Relaxed structures from a DFT study of interstitial Zn in Ga7AlAs8 (F-43m)

They can include metastable forms and reference structures, such as a clean host or a free molecule. Learned potentials proposed many of the starting structures, and made any amorphous part.

A periodic cell (Al8As64Ga56Zn, charge +2), relaxed in r2SCAN:
129
Lattice="-11.3396 0 11.3396 0 11.3396 11.3396 -11.3396 11.3396 0" pbc="T T T"
Ga -5.674 5.663 0.011
As -1.421 1.413 1.414
As -4.257 4.247 1.421
As -7.091 7.081 1.42
As -9.924 9.915 1.415
Ga -2.84 0.012 2.838
Ga -0.023 2.831 2.84
Ga -2.847 5.668 2.836
Ga -11.326 8.498 2.838
Ga -5.671 8.492 2.836
Ga -8.508 11.315 2.841
As -12.756 9.922 4.236
As -9.937 12.742 4.238
As -4.259 1.418 4.252
As -1.432 4.247 4.255
As -7.089 4.25 4.254
As -9.92 7.08 4.253
As -4.258 7.081 4.255
As -7.092 9.906 4.255
Ga -5.673 0.014 5.67
Ga -11.323 5.665 5.672
Al -5.674 5.666 5.663
Ga -0.023 5.661 5.669
Ga -8.512 8.498 5.676
Ga -2.841 8.495 5.665
Al -11.347 11.332 5.674
Ga -5.677 11.312 5.671
Ga -14.181 14.167 5.674
Ga -14.104 8.573 5.752
Ga -8.59 14.086 5.756
As -7.098 1.412 7.089
As -9.926 4.238 7.09
As -4.259 4.251 7.08
As -12.752 7.06 7.1
As -7.089 7.08 7.08
As -1.421 7.086 7.088
As -15.619 9.924 7.101
As -9.93 9.921 7.087
As -4.251 9.915 7.089
As -12.759 12.75 7.085
As -7.072 12.739 7.102
As -9.937 15.606 7.103
Ga -5.668 2.829 8.485
Ga -14.182 5.66 8.528
Ga -8.51 5.67 8.485
Ga -2.841 5.661 8.486
Ga -17.018 8.495 8.528
Ga -11.344 8.508 8.505
Ga -5.678 8.498 8.487
Ga -14.171 11.334 8.503
Ga -8.517 11.33 8.509
Ga -2.841 11.336 8.508
Ga -11.348 14.161 8.508
Ga -5.672 14.173 8.527
Ga -8.504 17.006 8.526
Ga -11.34 19.835 8.507
As -9.933 1.404 9.92
As -12.76 4.243 9.928
As -7.112 4.226 9.901
As -15.598 7.08 9.933
As -9.94 7.063 9.915
As -4.238 7.101 9.907
As -18.434 9.919 9.928
As -12.763 9.916 9.925
As -7.071 9.926 9.917
As -1.414 9.922 9.917
As -15.616 12.737 9.914
As -9.926 12.753 9.926
As -4.253 12.752 9.926
As -12.752 15.607 9.916
As -7.092 15.586 9.934
As -9.927 18.424 9.927
Ga -5.676 5.663 11.237
Ga -8.521 2.818 11.333
Al -11.361 5.665 11.344
Ga -14.18 8.498 11.345
Ga -2.828 8.512 11.333
Ga -8.588 8.576 11.26
Al -17.013 11.318 11.345
Ga -11.342 11.332 11.334
Al -5.673 11.351 11.342
Ga -14.098 14.084 11.258
Ga -8.509 14.168 11.348
Ga -2.843 14.173 11.344
Al -11.328 17.005 11.343
Ga -8.504 19.834 11.342
Ga -11.344 22.672 11.344
As -9.945 4.229 12.742
As -7.122 7.113 12.727
As -4.239 9.934 12.742
As -18.45 12.733 12.742
As -15.562 15.552 12.723
As -12.745 18.439 12.741
As -12.767 7.079 12.757
As -15.599 9.911 12.759
As -9.936 9.925 12.779
As -12.75 12.739 12.777
As -7.087 12.755 12.757
As -9.923 15.591 12.758
Ga -8.61 5.666 14.178
Ga -11.366 8.497 14.175
Ga -5.678 8.6 14.176
Ga -14.181 11.312 14.175
Ga -8.508 11.358 14.175
Ga -17.012 14.067 14.178
Ga -11.32 14.169 14.173
Ga -5.677 14.177 14.176
Zn -17.016 16.988 14.164
Ga -14.077 17 14.177
Ga -8.502 17.002 14.175
As -9.945 7.103 15.615
As -12.761 9.918 15.6
As -7.114 9.936 15.614
As -15.576 12.732 15.616
As -9.929 12.75 15.602
As -18.457 15.562 15.628
As -12.741 15.565 15.614
As -15.574 18.446 15.622
Ga -8.519 8.509 17.03
Al -11.345 11.333 17.011
Ga -14.169 14.159 17.03
Ga -8.504 14.172 17.003
Al -17.011 17.004 17.097
As -9.935 9.924 18.435
As -12.754 12.743 18.435
As -15.582 15.572 18.445
As -18.444 18.434 18.442
Ga -11.347 14.169 19.848
Ga -19.847 22.67 19.848

A periodic cell (Al8As64Ga56Zn), relaxed in r2SCAN:
129
Lattice="-11.3396 0 11.3396 0 11.3396 11.3396 -11.3396 11.3396 0" pbc="T T T"
Ga -5.667 5.664 0.001
As -1.417 1.415 1.416
As -4.25 4.247 1.419
As -7.085 7.081 1.417
As -9.922 9.913 1.409
Ga -8.502 5.664 2.838
Ga -11.327 8.512 2.837
Ga -5.667 8.499 2.836
Ga -8.523 11.317 2.838
Ga -11.338 14.17 2.832
As -1.419 4.247 4.25
As -12.745 9.93 4.248
As -9.934 12.74 4.249
As -4.253 1.413 4.253
As -7.084 4.249 4.255
As -9.919 7.086 4.255
As -4.255 7.079 4.255
As -7.091 9.914 4.253
Ga -8.504 2.832 5.67
Ga -11.326 5.68 5.686
Al -5.672 5.667 5.672
Ga -0.001 5.665 5.667
Ga -14.164 8.534 5.669
Ga -8.506 8.503 5.676
Ga -2.836 8.499 5.667
Al -11.337 11.333 5.671
Ga -5.685 11.324 5.684
Ga -14.173 14.168 5.672
Ga -8.537 14.162 5.669
As -7.086 1.413 7.085
As -9.919 4.249 7.092
As -4.256 4.248 7.085
As -12.767 7.086 7.091
As -7.088 7.082 7.088
As -1.417 7.082 7.085
As -15.592 9.925 7.095
As -9.923 9.92 7.09
As -4.253 9.915 7.091
As -12.756 12.748 7.086
As -7.09 12.764 7.09
As -9.931 15.588 7.094
Ga -11.321 2.834 8.523
Ga -5.67 2.832 8.504
Ga -14.165 5.667 8.538
Ga -8.507 5.67 8.507
Ga -2.838 5.665 8.501
Ga -11.34 8.499 8.503
Ga -5.676 8.503 8.506
Ga -14.174 11.337 8.509
Ga -8.502 11.337 8.502
Ga -2.839 11.317 8.523
Ga -11.344 14.168 8.508
Ga -5.67 14.162 8.537
As -9.92 1.401 9.918
As -12.743 4.246 9.932
As -7.093 4.249 9.919
As -15.592 7.091 9.929
As -9.924 7.085 9.924
As -4.255 7.087 9.918
As -18.424 9.906 9.909
As -12.756 9.917 9.923
As -7.09 9.92 9.923
As -1.409 9.913 9.921
As -15.597 12.749 9.92
As -9.925 12.75 9.925
As -4.25 12.74 9.933
As -12.756 15.592 9.919
As -7.094 15.589 9.931
As -9.914 18.417 9.913
Ga -8.524 2.834 11.32
Al -11.336 5.667 11.336
Ga -5.686 5.68 11.326
Ga -14.173 8.503 11.344
Ga -8.503 8.499 11.339
Ga -2.838 8.514 11.325
Al -17.005 11.311 11.316
Ga -11.343 11.336 11.343
Al -5.671 11.333 11.337
Ga -0.002 11.337 11.341
Ga -14.172 14.166 11.323
Ga -8.507 14.168 11.344
Ga -2.833 14.171 11.336
Al -11.322 17.001 11.322
As -9.932 4.245 12.743
As -4.248 9.93 12.745
As -18.481 12.691 12.694
As -15.602 15.589 12.724
As -12.71 18.464 12.709
As -12.751 7.082 12.751
As -7.091 7.086 12.767
As -15.595 9.917 12.754
As -9.923 9.917 12.755
As -7.086 12.747 12.755
As -12.761 12.756 12.76
As -9.919 15.591 12.755
Ga -17.108 14.103 14.105
Ga -14.127 17.083 14.126
Ga -14.171 5.671 14.171
Ga -8.538 5.667 14.164
Ga -11.343 8.503 14.173
Ga -5.67 8.534 14.164
Ga -14.17 11.319 14.17
Ga -8.509 11.337 14.174
Ga -2.834 11.337 14.173
Ga -11.323 14.166 14.172
Ga -5.672 14.168 14.173
As -9.929 7.091 15.592
As -12.754 9.917 15.595
As -7.095 9.925 15.592
As -15.597 12.72 15.597
As -9.92 12.749 15.597
Zn -15.561 15.518 15.563
As -18.489 15.583 15.583
As -12.724 15.589 15.602
As -15.59 18.487 15.588
Al -11.316 11.312 17.004
Al -17 16.997 17
Ga -19.838 19.833 17.009
Ga -17.009 22.674 17.009
Ga -14.104 14.103 17.109
As -9.909 9.907 18.423
As -18.419 18.414 18.417
As -12.694 12.691 18.481
As -15.584 15.583 18.49
Ga -19.837 17.006 19.837
Ga -22.672 19.836 19.838
Ga -17.01 19.832 19.837
Ga -19.839 22.669 19.838
Ga -19.839 19.835 22.672

A periodic cell (Al8As64Ga56Zn, charge +1, atomic moments summing to 0.6 μB), relaxed in r2SCAN:
129
Lattice="-11.3396 0 11.3396 0 11.3396 11.3396 -11.3396 11.3396 0" pbc="T T T"
Ga -2.833 2.831 0.002
Ga -5.665 5.663 0.004
As -1.414 1.412 1.415
As -4.249 4.247 1.419
As -7.086 7.082 1.414
As -9.921 9.913 1.41
Ga -2.834 0 2.834
Ga -0.002 2.831 2.833
Ga -8.496 5.663 2.836
Ga -2.833 5.668 2.833
Ga -11.322 8.518 2.848
Ga -5.665 8.493 2.834
Ga -8.525 11.314 2.848
As -1.419 4.247 4.25
As -12.752 9.927 4.25
As -9.928 12.75 4.249
As -4.252 1.415 4.251
As -7.082 4.25 4.253
As -9.917 7.082 4.252
As -4.253 7.079 4.254
As -7.084 9.913 4.251
Ga -5.667 0 5.667
Ga -8.496 2.832 5.666
Ga -11.326 5.685 5.69
Al -5.669 5.665 5.669
Ga -0.003 5.663 5.666
Ga -14.159 8.522 5.679
Ga -8.502 8.5 5.676
Ga -2.834 8.493 5.665
Al -11.338 11.337 5.671
Ga -5.688 11.325 5.689
Ga -14.174 14.171 5.67
Ga -8.523 14.157 5.679
As -7.086 1.411 7.087
As -9.916 4.247 7.087
As -4.253 4.25 7.083
As -12.755 7.093 7.094
As -7.083 7.081 7.084
As -1.414 7.083 7.086
As -15.593 9.924 7.089
As -9.922 9.921 7.083
As -4.25 9.913 7.085
As -12.755 12.752 7.081
As -7.095 12.753 7.095
As -9.927 15.59 7.088
Ga -11.317 2.844 8.526
Ga -5.666 2.832 8.496
Ga -14.158 5.678 8.524
Ga -8.503 5.673 8.503
Ga -2.836 5.663 8.496
Ga -17.001 8.505 8.509
Ga -11.33 8.508 8.509
Ga -5.675 8.5 8.502
Ga -14.17 11.34 8.502
Ga -8.51 11.329 8.51
Ga -2.847 11.313 8.526
Ga -11.343 14.166 8.502
Ga -5.679 14.157 8.523
Ga -8.509 16.998 8.51
As -9.919 1.403 9.919
As -12.752 4.247 9.928
As -7.086 4.247 9.916
As -15.592 7.085 9.927
As -9.923 7.08 9.923
As -4.252 7.082 9.916
As -18.424 9.912 9.916
As -12.759 9.919 9.921
As -7.083 9.921 9.922
As -1.409 9.913 9.921
As -4.249 12.75 9.928
As -15.596 12.752 9.918
As -9.922 12.756 9.922
As -12.756 15.592 9.917
As -7.088 15.59 9.927
As -9.918 18.42 9.919
Ga -8.525 2.844 11.318
Al -11.338 5.667 11.338
Ga -5.689 5.685 11.326
Ga -14.168 8.499 11.343
Ga -8.51 8.508 11.33
Ga -2.848 8.518 11.322
Al -16.995 11.312 11.316
Ga -11.332 11.328 11.332
Al -5.671 11.336 11.338
Ga -14.158 14.155 11.321
Ga -8.502 14.166 11.344
Al -11.32 16.992 11.32
Ga -11.34 22.675 11.34
As -18.487 12.687 12.691
As -12.749 12.748 12.749
As -15.594 15.586 12.733
As -12.7 18.474 12.7
As -9.927 4.247 12.752
As -12.753 7.079 12.753
As -7.094 7.092 12.755
As -15.593 9.915 12.756
As -9.92 9.918 12.759
As -4.25 9.927 12.752
As -7.081 12.751 12.755
As -9.917 15.591 12.756
Ga -17.113 14.086 14.083
Ga -14.099 17.097 14.099
Ga -8.524 5.679 14.158
Ga -11.343 8.5 14.169
Ga -5.679 8.523 14.159
Ga -14.156 11.32 14.156
Ga -8.502 11.34 14.17
Ga -11.321 14.155 14.159
Ga -5.67 14.17 14.174
As -9.927 7.085 15.592
As -12.755 9.915 15.594
As -7.089 9.924 15.593
As -15.591 12.732 15.592
As -9.918 12.752 15.596
Zn -15.556 15.519 15.56
As -18.452 15.586 15.586
As -12.734 15.586 15.595
As -15.59 18.452 15.589
Ga -8.509 8.505 17.001
Al -11.315 11.311 16.995
Al -17.046 17.047 17.046
Ga -14.081 14.084 17.115
As -9.915 9.912 18.425
As -18.447 18.443 18.447
As -12.689 12.685 18.488
As -15.586 15.586 18.452
Ga -22.672 19.835 19.839
Ga -19.838 22.669 19.839
Ga -19.839 19.835 22.673

A periodic cell (Al8As64Ga56Zn, charge +2), relaxed in r2SCAN:
129
Lattice="-11.3396 0 11.3396 0 11.3396 11.3396 -11.3396 11.3396 0" pbc="T T T"
Ga -2.837 2.83 0.01
Ga -11.346 11.336 0.009
As -1.421 1.41 1.422
As -4.257 4.246 1.42
As -7.092 7.077 1.418
As -9.928 9.913 1.419
Ga -5.668 2.831 2.839
Ga -0.007 2.831 2.837
Ga -8.49 5.661 2.845
Ga -2.838 5.658 2.839
Ga -11.345 8.518 2.848
Ga -5.672 8.48 2.841
Ga -14.178 11.337 2.838
Ga -8.527 11.333 2.844
As -9.914 7.092 4.245
As -7.102 9.903 4.242
As -4.254 1.413 4.254
As -7.081 4.248 4.26
As -1.42 4.246 4.256
As -4.253 7.078 4.254
As -12.758 9.928 4.26
As -9.93 12.753 4.253
Ga -8.486 2.833 5.673
Ga -2.839 2.831 5.668
Al -5.673 5.671 5.671
Ga -14.169 8.517 5.671
Ga -8.51 8.5 5.692
Ga -2.839 8.479 5.674
Ga -17.006 11.337 5.668
Al -11.344 11.342 5.672
Ga -8.524 14.163 5.673
Ga -11.344 16.999 5.672
Ga -11.263 5.739 5.753
Ga -5.755 11.246 5.758
As -7.087 1.406 7.089
As -9.914 4.229 7.104
As -4.261 4.249 7.078
As -12.772 7.091 7.102
As -7.089 7.078 7.089
As -1.416 7.077 7.093
As -15.597 9.916 7.086
As -9.934 9.921 7.085
As -4.241 9.903 7.103
As -12.763 12.752 7.085
As -7.101 12.76 7.103
As -9.926 15.585 7.092
Ga -11.345 2.833 8.53
Ga -5.671 2.835 8.487
Ga -14.173 5.66 8.526
Ga -8.509 5.68 8.51
Ga -2.845 5.66 8.49
Ga -11.327 8.5 8.509
Ga -5.692 8.499 8.511
Ga -14.173 11.334 8.489
Ga -8.509 11.315 8.509
Ga -2.842 11.333 8.53
Ga -11.344 14.162 8.492
Ga -5.671 14.163 8.525
Ga -8.506 17.003 8.507
Ga -11.34 19.839 8.507
As -9.926 1.405 9.927
As -12.758 4.248 9.936
As -7.102 4.23 9.914
As -15.599 7.077 9.924
As -9.927 7.079 9.929
As -4.244 7.092 9.914
As -18.428 9.916 9.926
As -12.776 9.904 9.915
As -7.086 9.921 9.934
As -1.417 9.913 9.929
As -15.611 12.736 9.903
As -9.914 12.76 9.914
As -4.252 12.752 9.931
As -12.74 15.606 9.906
As -7.091 15.586 9.926
As -9.923 18.42 9.924
Ga -14.174 14.17 11.235
Ga -8.529 2.834 11.345
Al -11.346 5.67 11.345
Ga -5.75 5.738 11.265
Ga -14.177 8.48 11.344
Ga -8.508 8.499 11.329
Ga -2.848 8.518 11.346
Al -17.021 11.336 11.335
Ga -11.263 11.251 11.265
Al -5.674 11.343 11.343
Ga -8.492 14.163 11.344
Al -11.34 17.016 11.338
Ga -5.671 17 11.345
Ga -8.506 19.839 11.341
As -15.619 9.899 12.738
As -18.452 12.735 12.745
As -12.729 12.718 12.729
As -15.624 15.613 12.733
As -9.907 15.608 12.739
As -12.746 18.445 12.745
As -9.936 4.249 12.757
As -12.763 7.077 12.763
As -7.1 7.09 12.773
As -9.914 9.903 12.778
As -4.26 9.929 12.757
As -7.086 12.752 12.764
Ga -8.525 5.66 14.173
Ga -11.343 8.479 14.179
Ga -5.67 8.518 14.17
Ga -14.181 11.222 14.18
Ga -8.488 11.333 14.175
Zn -14.173 14.141 14.185
Ga -17.119 14.166 14.183
Ga -11.233 14.17 14.174
Ga -14.176 17.107 14.177
As -9.923 7.077 15.6
As -12.739 9.899 15.619
As -7.085 9.915 15.598
As -15.627 12.721 15.627
As -9.903 12.736 15.612
As -18.448 15.604 15.616
As -12.731 15.615 15.626
As -15.607 18.443 15.608
Al -11.336 11.335 17.02
Al -17.017 17.016 17.016
Ga -19.846 19.84 17.013
Ga -14.183 14.167 17.121
As -9.925 9.917 18.428
As -15.617 15.606 18.447
As -18.43 18.421 18.431
As -12.745 12.734 18.453
Ga -17.012 19.84 19.847
Ga -19.846 22.671 19.847

A periodic cell (Al4As32Ga28Zn, charge +1, atomic moments summing to 0.6 μB), relaxed in r2SCAN:
65
Lattice="0 11.3396 0 -11.3396 0 0 0 0 11.3396" pbc="T T T"
As -7.098 1.412 1.397
As -1.371 1.373 1.373
As -9.904 4.269 1.398
As -4.288 4.289 1.381
As -7.095 7.106 1.424
As -1.399 7.104 1.399
As -9.897 9.908 1.426
As -4.256 9.908 1.397
Ga -8.502 0.009 2.833
Ga -11.27 2.841 2.825
Ga -5.739 2.833 2.836
Zn -2.818 2.827 2.824
Ga -8.507 5.679 2.834
Ga -2.827 5.736 2.827
Ga -11.329 8.5 2.834
Ga -5.659 8.505 2.832
Ga -2.834 11.268 2.834
As -7.099 9.908 4.234
As -9.922 1.402 4.266
As -4.3 1.368 4.3
As -7.099 4.271 4.257
As -1.379 4.289 4.29
As -9.918 7.088 4.252
As -4.265 7.087 4.266
As -1.397 9.909 4.256
Ga -8.502 2.835 5.659
Ga -2.837 2.832 5.739
Al -5.678 5.67 5.678
Ga -8.506 8.501 5.674
Ga -2.831 8.504 5.66
Al -11.338 11.329 5.678
Ga -5.742 11.261 5.743
Ga -11.282 5.721 5.754
As -7.096 1.433 7.098
As -1.397 1.412 7.098
As -9.899 4.241 7.098
As -4.256 4.272 7.1
As -7.086 7.09 7.086
As -1.423 7.105 7.096
As -9.916 9.922 7.086
As -4.233 9.908 7.1
Ga -2.832 0.009 8.503
Ga -11.329 2.833 8.507
Ga -5.658 2.835 8.502
Ga -8.502 5.677 8.503
Ga -2.834 5.679 8.508
Ga -11.329 8.503 8.501
Ga -5.674 8.501 8.506
Ga -8.505 11.334 8.505
As -9.918 1.416 9.918
As -4.265 1.402 9.922
As -7.097 4.242 9.9
As -1.398 4.269 9.905
As -9.921 7.085 9.922
As -4.253 7.088 9.919
As -7.086 9.922 9.917
As -1.424 9.908 9.898
Ga -8.507 2.833 11.328
Ga -2.825 2.84 11.272
Al -11.334 5.674 11.334
Ga -5.752 5.72 11.285
Ga -8.501 8.503 11.33
Ga -2.834 8.5 11.328
Ga -11.278 11.245 11.28
Al -5.678 11.329 11.338

A periodic cell (Al4As32Ga28Zn, charge +2), relaxed in r2SCAN:
65
Lattice="0 11.3396 0 -11.3396 0 0 0 0 11.3396" pbc="T T T"
Al -5.665 0.001 0.018
Ga -8.498 2.839 0.01
Al -11.329 5.678 0.014
Ga -8.505 8.508 0.001
Ga -2.819 8.51 0.002
Ga -11.334 11.335 0.005
As -7.09 1.415 1.417
As -1.395 1.448 1.407
As -9.911 4.257 1.422
As -4.22 4.282 1.405
As -7.053 7.108 1.41
As -1.401 7.102 1.418
As -9.91 9.929 1.421
As -4.242 9.922 1.417
Ga -8.503 0.006 2.834
Ga -11.318 2.842 2.841
Ga -5.651 2.847 2.75
Ga -2.818 5.697 2.83
Ga -8.55 5.754 2.768
Ga -11.325 8.511 2.832
Ga -5.652 8.517 2.843
Ga -2.738 11.277 2.76
As -4.213 1.389 4.225
As -7.094 4.283 4.243
As -1.394 4.279 4.23
As -4.234 7.102 4.248
As -7.096 9.916 4.244
As -9.93 1.403 4.255
As -9.921 7.097 4.267
As -1.396 9.917 4.262
Al -11.336 0.001 5.68
Ga -8.585 2.844 5.675
Zn -5.638 2.826 5.682
Ga -2.731 2.844 5.667
Ga -11.328 5.671 5.673
Al -5.661 5.757 5.684
Ga -8.497 8.508 5.675
Ga -2.829 8.515 5.665
Ga -5.661 11.256 5.676
As -7.117 1.392 7.127
As -1.396 1.411 7.107
As -9.926 4.275 7.113
As -4.218 4.291 7.116
As -7.092 7.109 7.106
As -1.395 7.108 7.07
As -9.919 9.921 7.084
As -4.229 9.914 7.111
Ga -2.823 0.006 8.515
Ga -11.335 2.843 8.509
Ga -8.503 5.693 8.516
Ga -11.327 8.509 8.518
Ga -5.659 8.505 8.511
Ga -5.66 2.841 8.6
Ga -2.738 5.75 8.572
Ga -8.571 11.266 8.592
As -9.928 1.435 9.939
As -4.24 1.399 9.948
As -7.101 4.27 9.938
As -1.396 4.254 9.936
As -9.923 7.089 9.936
As -4.245 7.094 9.932
As -7.062 9.915 9.938
As -1.41 9.927 9.923
Ga -2.829 2.845 11.332
Ga -5.659 5.672 11.336

A periodic cell (Al4As32Ga28Zn, charge +2), relaxed in HSE06:
65
Lattice="0 11.3396 0 -11.3396 0 0 0 0 11.3396" pbc="T T T"
Ga -8.516 2.82 0.001
Al -0.007 5.657 0.014
Al -5.676 11.329 0.014
Ga -0.002 11.328 0.001
As -7.11 1.394 1.411
As -1.409 1.399 1.432
As -9.94 4.228 1.412
As -4.219 4.21 1.387
As -7.118 7.11 1.396
As -1.408 7.098 1.405
As -9.93 9.92 1.431
As -4.239 9.927 1.406
Ga -5.672 2.733 2.84
Ga -0.004 2.825 2.845
Zn -5.68 5.63 2.833
Ga -8.6 5.665 2.842
Ga -2.749 5.664 2.839
Ga 0 8.495 2.837
Ga -5.671 8.585 2.842
Ga -8.511 11.331 2.846
Ga -2.842 11.335 2.837
As -1.414 9.922 4.238
As -9.949 1.387 4.255
As -4.243 1.394 4.279
As -7.131 4.207 4.3
As -1.412 4.226 4.276
As -9.942 7.093 4.279
As -4.245 7.093 4.292
As -7.111 9.922 4.276
Ga -2.834 2.819 5.689
Ga -0.007 5.657 5.676
Ga -8.518 8.502 5.69
Ga -2.763 8.566 5.742
Ga -5.678 11.326 5.676
Al -0.016 11.32 5.691
Ga -8.596 2.733 5.761
Al -5.686 5.652 5.758
As -7.079 1.394 7.11
As -1.421 1.405 7.096
As -4.248 4.23 7.104
As -9.938 4.252 7.106
As -7.106 7.089 7.105
As -1.411 7.067 7.102
As -9.931 9.917 7.097
As -4.265 9.92 7.098
Ga -5.671 2.827 8.514
Ga -0.007 2.815 8.514
Ga -8.51 5.664 8.513
Ga -2.845 5.662 8.505
Ga -5.673 8.493 8.505
Ga 0 8.5 8.511
Ga -8.52 11.326 8.517
Ga -2.835 11.332 8.509
As -9.928 1.406 9.931
As -4.273 1.39 9.922
As -7.108 4.228 9.917
As -1.411 4.263 9.916
As -9.943 7.06 9.924
As -4.237 7.099 9.916
As -7.071 9.923 9.919
As -1.415 9.919 9.921
Ga -2.757 2.745 11.256
Ga -5.67 5.662 11.253
Ga -2.826 8.511 11.335
Ga -8.58 8.568 11.26

A periodic cell (Al4As32Ga28Zn, charge +1, net moment 1 μB), relaxed in HSE06 with forces of up to 0.12 eV/Å left:
65
Lattice="0 11.3396 0 -11.3396 0 0 0 0 11.3396" pbc="T T T"
Ga 0.001 -0.001 0
As -7.157 1.344 1.343
As -1.412 1.421 1.413
As -9.915 4.255 1.415
As -4.254 4.251 1.405
As -7.091 7.098 1.417
As -1.356 7.141 1.357
As -9.919 9.922 1.41
As -4.244 9.926 1.416
Ga -5.772 2.741 2.728
Ga -2.822 0.001 2.822
Ga -11.324 2.827 2.822
Ga -8.511 5.682 2.824
Ga -2.763 5.767 2.762
Ga -11.32 8.523 2.844
Ga -5.674 8.52 2.825
Ga -8.531 11.323 2.853
As -7.091 4.247 4.242
Zn -4.223 4.178 4.23
As -7.086 9.926 4.25
As -1.416 9.926 4.244
As -9.928 1.416 4.258
As -4.256 1.412 4.257
As -1.404 4.25 4.255
As -9.923 7.086 4.253
As -4.262 7.099 4.263
Ga -8.51 2.828 5.674
Ga -11.334 5.685 5.686
Al -5.724 5.713 5.724
Ga -8.51 8.514 5.665
Ga -2.825 8.52 5.674
Al -11.315 11.308 5.662
Ga -5.687 11.337 5.688
Ga -2.725 2.737 5.774
As -7.095 1.42 7.095
As -4.24 4.246 7.09
As -9.917 4.259 7.085
As -7.116 7.12 7.117
As -1.417 7.098 7.091
As -9.911 9.917 7.089
As -4.249 9.926 7.087
As -1.339 1.342 7.16
Ga -11.311 2.846 8.524
Ga -5.673 2.827 8.51
Ga -8.515 5.669 8.515
Ga -2.823 5.682 8.511
Ga -11.329 8.507 8.505
Ga -5.665 8.514 8.511
Ga -8.506 11.335 8.507
Ga -2.852 11.322 8.531
As -9.923 1.409 9.924
As -4.257 1.416 9.929
As -7.084 4.258 9.917
As -1.415 4.255 9.916
As -9.924 7.086 9.924
As -4.253 7.085 9.924
As -7.088 9.917 9.912
As -1.409 9.921 9.921
Ga -8.522 2.846 11.312
Ga -2.822 2.827 11.325
Al -11.321 5.651 11.321
Ga -5.686 5.685 11.334
Ga -8.505 8.507 11.329
Ga -2.844 8.522 11.32
Al -5.662 11.309 11.317

A periodic cell (Al4As32Ga28Zn), relaxed in HSE06:
65
Lattice="0 11.3396 0 -11.3396 0 0 0 0 11.3396" pbc="T T T"
Ga -0.005 0 0.005
As -7.152 1.347 1.331
As -1.418 1.426 1.419
As -4.263 4.244 1.385
As -9.92 4.254 1.399
As -7.088 7.093 1.424
As -1.384 7.112 1.386
As -9.922 9.919 1.41
As -4.241 9.93 1.403
Ga -5.77 2.749 2.736
Ga -11.316 2.832 2.83
Ga -8.534 5.678 2.825
Ga -2.805 5.734 2.806
Ga -11.329 8.516 2.836
Ga -5.672 8.54 2.829
Ga -8.533 11.325 2.844
Ga -2.829 11.333 2.829
Zn -4.234 4.171 4.243
As -7.116 4.253 4.229
As -7.092 9.939 4.245
As -1.403 9.93 4.242
As -9.925 1.41 4.254
As -4.255 1.406 4.256
As -1.383 4.243 4.265
As -9.928 7.098 4.255
As -4.272 7.141 4.27
Ga -5.68 0 5.682
Ga -8.514 2.838 5.661
Ga -11.325 5.677 5.686
Al -5.694 5.682 5.692
Ga -8.501 8.514 5.667
Ga -2.831 8.54 5.671
Al -11.306 11.306 5.666
Ga -2.734 2.746 5.772
As -7.093 1.429 7.091
As -9.907 4.263 7.093
As -4.229 4.252 7.116
As -7.094 7.108 7.094
As -1.426 7.093 7.088
As -9.907 9.911 7.092
As -4.244 9.939 7.095
As -1.329 1.345 7.154
Ga -11.303 2.841 8.522
Ga -5.661 2.835 8.512
Ga -8.509 5.679 8.511
Ga -2.824 5.677 8.533
Ga -11.333 8.5 8.501
Ga -5.666 8.512 8.502
Ga -8.501 11.338 8.502
Ga -2.843 11.325 8.535
As -9.923 1.404 9.925
As -4.254 1.41 9.926
As -7.089 4.262 9.907
As -1.4 4.253 9.921
As -9.924 7.087 9.925
As -4.253 7.098 9.929
As -7.09 9.91 9.908
As -1.408 9.917 9.923
Ga -8.52 2.842 11.304
Ga -2.831 2.832 11.317
Al -11.328 5.66 11.328
Ga -5.684 5.677 11.326
Ga -8.502 8.502 11.334
Ga -2.835 8.514 11.33
Al -5.666 11.306 11.307

A periodic cell (Al4As32Ga28Zn, charge +2), relaxed in DD-RSH-CAM:
65
Lattice="0 11.3396 0 -11.3396 0 0 0 0 11.3396" pbc="T T T"
Ga -8.517 2.819 0
Al -0.008 5.656 0.015
Al -5.678 11.328 0.015
Ga -0.002 11.327 0.002
As -7.108 1.393 1.408
As -1.409 1.399 1.432
As -9.941 4.229 1.409
As -4.215 4.207 1.383
As -7.122 7.114 1.391
As -1.405 7.097 1.401
As -9.929 9.92 1.431
As -4.239 9.93 1.403
Ga -5.671 2.731 2.841
Ga -0.004 2.826 2.845
Zn -5.68 5.631 2.833
Ga -8.602 5.665 2.843
Ga -2.747 5.665 2.839
Ga -11.338 8.495 2.837
Ga -5.671 8.587 2.841
Ga -8.511 11.33 2.846
Ga -2.842 11.337 2.837
As -1.411 9.926 4.238
As -9.954 1.382 4.257
As -4.243 1.393 4.281
As -7.134 4.204 4.307
As -1.412 4.226 4.276
As -9.942 7.094 4.28
As -4.243 7.094 4.301
As -7.111 9.922 4.276
Ga -2.833 2.819 5.689
Ga -0.007 5.656 5.676
Ga -8.519 8.503 5.69
Ga -2.761 8.567 5.741
Ga -5.679 11.325 5.676
Al -0.018 11.319 5.692
Ga -8.599 2.73 5.762
Al -5.688 5.65 5.761
As -7.078 1.394 7.11
As -1.418 1.404 7.094
As -4.249 4.231 7.102
As -9.938 4.253 7.106
As -7.105 7.088 7.103
As -1.411 7.067 7.102
As -9.933 9.92 7.095
As -4.265 9.92 7.097
Ga -5.671 2.827 8.515
Ga -0.006 2.815 8.515
Ga -8.51 5.663 8.513
Ga -2.845 5.663 8.505
Ga -5.672 8.493 8.504
Ga 0 8.499 8.511
Ga -8.52 11.327 8.517
Ga -2.836 11.331 8.509
As -9.929 1.405 9.931
As -4.276 1.387 9.926
As -7.109 4.228 9.917
As -1.409 4.267 9.917
As -9.947 7.056 9.928
As -4.236 7.1 9.915
As -7.068 9.926 9.92
As -1.414 9.92 9.92
Ga -2.756 2.745 11.255
Ga -5.67 5.663 11.25
Ga -2.825 8.512 11.333
Ga -8.58 8.568 11.259
